Calculated properties

| formula | space group | system | theory | remark | result |
|---|---|---|---|---|---|
| Mg/V co-doped rocksalt AlN with 25% Mg and 12.5% V on the cation sites | - | no applied stress, one SQS realization with cell contents Al30Mg12V6N48 | LDA | the same calculation in r2SCAN+rVV10 missed its lab check | energy relative to the wurtzite phase 25.2 meV per formula unit |
| defect complex of Fe_Ga and H near the interface of amorphous SiO2 on amorphous InGaZnO4 | - | 2.6 Å into the a-InGaZnO4 from interface 1 | HSE06 | one site in one model | net spin moment (charge state 0) 4 μB; largest Hirshfeld spin of one atom, on Fe (charge state 0) 3.60 μB |
| 3C-SiC | F-43m | C-site H (HC), neutral, off-center H, 1 unpaired electron | PBEsol (partly with r2SCAN force constants) + T-matrix | not checked against measurements; leaves out scattering by the defect's spin or reorientation; from a small supercell, whose images affect the defect strongly | lowest resonant phonon-scattering frequency (sharp or broad, from the scattering phase shifts) 4.9 THz |
| clean (110) face of InSb | - | reaction AsH2C(CH3)3(g) → AsHC(CH3)3* + H* (dissociative adsorption; AsHC(CH3)3 goes to the In atom and H to the Sb atom) at two bonded surface atoms (bare In and bare Sb), surface supercell of 1.80 nm² | transition-state theory on ωB97M-V//r2SCAN+rVV10 | r2SCAN+rVV10 missed its lab check on barriers | log10 of the rate constant of crossing the barrier in s⁻¹ (from the adsorbed state, 300 °C) -1.2; log10 of the rate constant of crossing the barrier in s⁻¹ (from the adsorbed state, 400 °C) 0.9; log10 of the rate constant of crossing the barrier in s⁻¹ (from the adsorbed state, 500 °C) 2.5 |
| amorphous In-Ga-Zn oxide (In:Ga:Zn = 2:1:2) | - | O atom (bonded to 1 In, 2 Ga and 1 Zn; 3.71 Å from the defect) at interstitial H (charge +1; as a hydroxyl; nearest metals Ga at 2.5 Å, Ga at 2.5 Å, Zn at 2.6 Å, In at 2.7 Å and In at 2.7 Å) | r2SCAN | such values missed their lab check; a learned potential made the glass; includes a lasting rearrangement of the glass | quadrupole coupling C_Q of ¹⁷O -1.99 MHz; field-gradient asymmetry η 0.54 |
| In2O3 in the amorphous state | - | In atom (bonded to 6 O; 2.63 Å from the defect) at interstitial H (charge -1; as a hydroxyl; nearest metals In at 2.5 Å, In at 2.6 Å, In at 2.8 Å, In at 2.8 Å and In at 3.0 Å) | HSE06 on r2SCAN geometries | such values missed their lab check, which had only other elements; a learned potential made the glass; it may ionize in a larger cell; metals trap two of the electrons, and in HSE06 such forms are almost never as stable as charge +1; includes a lasting rearrangement of the glass | quadrupole coupling C_Q of ¹¹⁵In -217 MHz |
| AlN | - | N interstitial (N_i), spin magnetic moments of 2 and 1 μB in charge states +1 and 0, respectively | r2SCAN | such energies were too low in their lab check | vertical emission energy if radiative (electron capture at charge +1) 2.03 eV; vertical photoionization energy (electron release from charge 0) 4.43 eV; vertical emission energy if radiative (hole capture at charge 0) 0.48 eV; vertical photoionization energy (hole release from charge +1) 2.87 eV |
| initially clean Pd(100) after adsorption of 3.3 Cl atoms per nm² | - | cell area 1.21 nm² | RPBE//r2SCAN+rVV10 | its electronic state is in doubt; r2SCAN+rVV10 missed its lab check on level shifts; r2SCAN+rVV10's magnetism here may be an artefact | work function 5.04 eV; change in work function from the unmodified surface 0.13 eV |
| inward diffusion of H at the stepped Rh(211) surface | - | the most weakly bound atom of an adsorbed layer of 9.9 H atoms/nm² (7 per cell), with the others left on the surface, from its most stable site up to 2.15 Å deep to that 2.15 to 4.3 Å deep, no tunneling | r2SCAN+rVV10 + harmonic transition-state theory on rescaled rev-vdW-DF2 geometries and vibrations | not checked against measurements; the slab may have a lower magnetic state | log10 of the rate constant in s⁻¹ (200 °C) 7.0; log10 of the rate constant in s⁻¹ (300 °C) 8.1; log10 of the rate constant in s⁻¹ (400 °C) 8.8 |
| tetragonal (P42/nmc) HfO2 with Y on 12.5% of the cation sites and Mo on 6.25% of the cation sites | - | stress-free, one quasi-random Hf26Y4Mo2O64 cell | r2SCAN+rVV10 | not checked against measurements; the tetragonal cell is distorted, and is tetragonal only on average | mean optical permittivity 4.82 |
| zinc-blende ZnS | F-43m | Re on Zn's site | HSE06 | spin-orbit coupling matters here, and is left out; less sure for a partly filled d or f shell; a charge may not be stable; the host's gap may be too narrow | transition level above valence band (+3/+2) 0.14 eV; transition level below conduction band (+3/+2) 3.23 eV; transition level above valence band (0/-1) 3.32 eV; transition level below conduction band (0/-1) 0.06 eV |
| H-covered Ge(100)-(2×1) at 1 ML (one H per dimer atom) | - | reaction Ge-H* + AlCl3 → Ge-AlCl2* + HCl (ligand exchange on a hydrogen-ended surface), surface supercell of 1.28 nm² | r2SCAN+rVV10 | other bonds change too | H-Cl distance at the transition state (a bond that the reaction forms) 1.64 Å; Al-Ge distance at the transition state (a bond that the reaction forms) 2.49 Å; Ge-H distance at the transition state (a bond that the reaction breaks) 2.17 Å; Al-Cl distance at the transition state (a bond that the reaction breaks) 2.28 Å; lower bound on the transition state's imaginary frequency 702 cm-1 |
| reaction Ru(tmm)(CO)3(g) + 4 O3(g) → Ru(s) + 5 CO2(g) + 2 CO(g) + 3 H2O(g) | - | tmm: trimethylenemethane | CCSD(T) with measured sublimation enthalpies | - | reaction enthalpy at 298 K -32.23 eV |
| α-quartz SiO2 | P3221 | Si-site Ag (AgSi), charge +1, spin 1, about C1 symmetry, nucleus: O with 1 Si at 1.63 Å and 1 Ag at 1.89 Å, 3.15 Å from the atom with the most spin | r2SCAN on HSE06 geometries | a lower, rearranged state exists; may be spin-contaminated; in a test radical the isotropic part was over 25% off the all-electron value | isotropic ¹⁷O hyperfine coupling a -5.38 MHz; axial ¹⁷O hyperfine coupling b (A∥ = a + 2b) -12.7 MHz |
| polar orthorhombic (Pca21) ZrO2 with uncompensated vacancies on 1.56% of the O sites | - | clamped to the polar phase's (111) plane at 0% biaxial strain, in its own lowest orientation, Zr32O63 cell | HSE06 on r2SCAN+rVV10 geometries | not checked against measurements | theoretical band gap (counting any defect levels) 2.32 eV |
| antipolar orthorhombic (Pbca) ZrO2 with V on 3.12% of the cation sites and N on 1.56% of the anion sites | - | stress-free, one quasi-random Zr31VO63N cell | r2SCAN+rVV10 | - | effective coordination number of V 3.4; mean bond length of V 1.847 Å; effective coordination number of Zr 6.8; mean bond length of Zr 2.148 Å; effective coordination number of O 3.4; mean bond length of O 2.144 Å |
| zinc-blende AlP | F-43m | interstitial Ni, neutral, 1e20 defects/cm³ | r2SCAN + T-matrix and Boltzmann transport | this method missed its lab check; rough, as an atom is too loosely held to be harmonic | lattice thermal conductivity at 300 K (with only the defect's force-constant change, as if it had no mass) 71.1 W/(m K) |
| Pb adatom on a free-standing 1T-PtSe2 monolayer with a nearest-neighbour Se divacancy across the layer, one vacancy in the top and one in the bottom face | - | - | HSE06+rVV10 on r2SCAN+rVV10 geometries | the same calculation in r2SCAN+rVV10 missed its lab check; may not be converged | binding energy (at its deepest site, against the free atom, positive if bound) 4.32 eV; energy relative to the free atom (at the transition state for passing through) -3.03 eV; energy relative to an adatom on the pristine sheet (at its deepest site) -2.77 eV; energy relative to an adatom on the pristine sheet (at the transition state for passing through) -1.48 eV |
| Al(CH3)2 adsorbed on Al/Ni-terminated NiAl(110) precovered with 1.2 iPr-dad per nm² | - | 1.64 nm² cell, iPr-dad: 1,4-diisopropyl-1,4-diazabutadiene | optB88-vdW//rev-vdW-DF2 | the same calculation in rev-vdW-DF2 missed its lab check on clean surfaces; the clean surface's cell may differ in width | change in adsorption energy from the clean surface (positive if weaker) -0.17 eV |
| H interstitial near the a-SiO2/β-Ga2O3(010) interface | - | 0.0 Å into the β-Ga2O3 from interface 2, bonded to 1 O at charge +1, bonded to 1 Ga at charge -1 | HSE06 | one site in one model; the H stays a proton, with its electrons on the stack's own atoms | net spin moment (charge state 0) 1 μB; length of the H atom's shortest bond, to O (charge state 0) 1.041 Å; intrinsic atomic orbital (IAO) charge of the H atom (charge state 0) 0.39 e; largest Hirshfeld spin of one atom, on Ga (charge state 0) 0.56 μB |
| Ti(N(CH3)2)4(gas) + 6 SiH2Cl2(gas) → TiSi2(solid) + 4 SiHCl3(gas) + 4 CH3NCH2(gas) + 6 H2(gas) | - | - | optB88-vdW//rev-vdW-DF2 | this method missed its lab check, putting depositions too far uphill | electronic reaction energy 4.93 eV; reaction free energy with each gas at 1 bar (200 °C) 0.05 eV; reaction free energy with each gas at 1 bar (300 °C) -0.79 eV; reaction free energy with each gas at 1 bar (400 °C) -1.65 eV |
| amorphous indium gallium zinc oxide with an atomic ratio of In:Ga:Zn = 2:1:3 | - | Zn atom (bonded to 4 O at 1.93 to 2.03 Å), pristine structure from quench run 5 | r2SCAN | such values missed their lab check; a learned potential made the glass | quadrupole coupling C_Q of ⁶⁷Zn 15.3 MHz; field-gradient asymmetry η 0.65 |
| In-Zn-O in the amorphous phase (In:Zn at. ratio 2:1) | - | Zn atom (bonded to 4 O at 1.94 to 1.98 Å), pristine structure from quench run 3 | r2SCAN | such values missed their lab check; a learned potential made the glass | quadrupole coupling C_Q of ⁶⁷Zn 18.2 MHz; field-gradient asymmetry η 0.78 |
| Ruddlesden-Popper Sr5Ti4O13 with 1 Ti replaced by Sn per 2 formula units | - | stress-free, space group C2, the ideal Ruddlesden-Popper cell's axes a ≤ b, single domain at 0 K and fixed strain | r2SCAN+rVV10 with PBEsol's Born charges and ε∞ | this method missed its lab check; a very soft mode makes the permittivity uncertain along one axis; functionals disagree on whether it's polar | mean static permittivity 202; static permittivity along a 277; static permittivity along b 279; static permittivity along c 48.8 |
| bulk CrF3 | R-3c | etch reaction CrF3(s) + 2 HNMe2(g) → CrF(NMe2)2(g) + 2 HF(g) | RPBE//r2SCAN+rVV10 | only r2SCAN+rVV10 has a lab check's verdict | overall reaction energy per atom removed 2.58 eV |
| polar orthorhombic Pca21 phase of Hf0.5Zr0.5O2 codoped with nitrogen on 3.12% and fluorine on 3.12% of the anion sites | - | fully relaxed (zero stress), one Hf16Zr16O60N2F2 SQS realization, single ferroelectric domain, Voigt axes 1 ∥ long lattice vector and 3 ∥ P counted from fluorite | r2SCAN | not checked against measurements | piezoelectric constant e33 -1.08 C/m²; piezoelectric constant e31 -1.76 C/m²; piezoelectric constant e32 -1.52 C/m²; piezoelectric constant e15 -0.30 C/m²; piezoelectric constant e24 0.61 C/m² |
| amorphous InGaZnO4 with a surface OH density of 6.9 nm⁻² | - | band of the Ga-O stretch of OH bonded to Ga (the higher in wavenumber of 2 such; one mode per cell) at the reacting site before the step O-H* + Si(OEt)4 → O-Si(OEt)3* + EtOH, simulation cell of 1.2 nm² | PBEsol | such values missed their lab check in r2SCAN+rVV10; one small patch, and a learned potential made the glass | harmonic wavenumber 669 cm-1 |
| amorphous In-Ga oxide (In:Ga = 1:1) | - | In atom (bonded to 5 O and 1 H; to 6 O without the defect; 2.06 Å from the defect) at an O vacancy holding two H (charge 0; as two H on metals; the missing O was bonded to 2 In and 1 Ga; nearest metals Ga at 1.7 Å, In at 2.2 Å, In at 2.2 Å, In at 3.6 Å and Ga at 3.7 Å) | LAK on r2SCAN geometries | such values missed their lab check, which had only other elements; a learned potential made the glass; the sign means little, as η is near 1 | quadrupole coupling C_Q of ¹¹⁵In -291 MHz |
| the gas-phase protolysis Rh(CH2CHCH2)3 + PH3 → Rh(CH2CHCH2)2(PH2) + CH3CHCH2 | - | - | transition-state theory with Eckart tunneling on PBE0-D3(BJ)//ωB97X-D3(BJ) | the same calculation in ωB97M-V missed its lab check on rates | log10 of the rate constant in cm³ molecule⁻¹ s⁻¹ (100 °C, high-pressure limit) -16.4; log10 of the rate constant in cm³ molecule⁻¹ s⁻¹ (200 °C, high-pressure limit) -16.0; log10 of the rate constant in cm³ molecule⁻¹ s⁻¹ (300 °C, high-pressure limit) -15.6; log10 of the rate constant in cm³ molecule⁻¹ s⁻¹ (400 °C, high-pressure limit) -15.4 |
| silicon nitride wet-etch step in which aqueous HF with H3PO4 breaks the Si-N bond of the model cluster Si(OH)3-NHSiH3 | - | associative reaction path, 1 M etchant as a preformed complex, 3 added explicit waters | ωB97M-V/C-PCM//B3LYP-D4 | this method missed its lab check | Gibbs energy of the intermediate relative to the separated reactants (adduct, 25 °C) -18.2 kJ/mol |
| amorphous indium gallium zinc oxide with an atomic ratio of In:Ga:Zn = 5:1:3 | - | O atom (bonded to 1 In and 2 Zn; 3.88 Å from the defect) at interstitial H (charge -1; as a hydroxyl; nearest metals Zn at 2.6 Å, Zn at 2.6 Å, In at 2.6 Å, In at 2.6 Å and Ga at 2.7 Å) | r2SCAN | not checked against measurements; a learned potential made the glass; metals trap two of the electrons, and in HSE06 such forms are almost never as stable as charge +1; includes a lasting rearrangement of the glass; without the cell's charged background, about 0.2 eV higher per unit of positive charge; with the core hole its sign may differ | initial-state O 1s binding-energy shift (relative to its element's mean in the defect-free film) -0.27 eV; initial-state O 1s binding-energy shift (relative to the same atom without the defect) -0.03 eV |
| adsorbate-free Ta(110) | - | N atom (bonded to H and 2 Si, and to Ta of the surface) of intact adsorbed SiMe3(NHSiMe3), θ = 0.81 nm⁻² | r2SCAN ΔSCF on r2SCAN+rVV10 geometries | its lab check passed, but had no case like this | core-level N 1s binding energy (from the Fermi level, calibrated to one measured line) 398.88 eV |